Computed values

| compound | space group | case | theory | maximum host-atom displacement Δr_max [Å] |
|---|---|---|---|---|
| LiCl (lithium chloride) | Immm | neutral Cl(i), (110)-oriented, in-plane biaxial strain of +1.5%, supercell size 54 atoms | DFT-PBEsol | 0.764 |
| La3CuGeSe7 | P63 | neutral Se vacancy (site 3 of 3), 24-atom cell | DFT-PBE | 0.441 |
| Hg1 Mg2 S2 Se1 | P3m1 | neutral Cu(i), supercell of 24 atoms | DFT-PBEsol | 0.652 |
| Nb1 P2 Ta1 | Cm | neutral Kr(i), supercell of 36 atoms | DFT-r2SCAN | 1.785 |
| α′-Ag3In | Pm-3m | neutral O interstitial, 32-atom cell | DFT-PBE | 0.247 |
| Mo2 S1 Se3 | P3m1 | neutral F(i), supercell of 24 atoms | PBE+D3(BJ) | 0.979 |
| Mn2 Na14 O9 | P-3 | neutral Va(Na) (site 3 of 3), supercell of 25 atoms | DFT-r2SCAN | 0.479 |
| Al1 Ga1 In2 O6 | R3 | neutral O(i), supercell of 40 atoms | DFT-PBEsol | 0.565 |
| ZnSnAs2 (zinc tin arsenide) | P3m1 | neutral Zn(i), supercell of 36 atoms | DFT-PBE | 0.109 |
| Hg2 Mg1 S6 Zn3 | Cm | neutral Zn(i), supercell of 24 atoms | DFT-PBE | 1.453 |
| Pt1 Si4 Ti3 | Pm | neutral B(i), supercell of 32 atoms | DFT-PBEsol | 0.859 |
| BaS2 (barium disulfide) | C2/c | neutral Li(i), supercell of 24 atoms | DFT-PBE | 0.350 |
| Ba2 Nb1 O6 Ti1 | P4/mmm | neutral Ti(i), supercell of 30 atoms | DFT-PBE | 0.480 |
| Al1 Ga2 P3 | Imm2 | neutral H(i), supercell of 30 atoms | DFT-PBEsol | 0.703 |
| Bi1 Ge2 S5 Sb1 | R3m | neutral Li(i), supercell of 36 atoms | rev-vdW-DF2 | 0.130 |
| TaSi2 | P3112 | neutral C interstitial, 27-atom cell | DFT-PBEsol | 0.337 |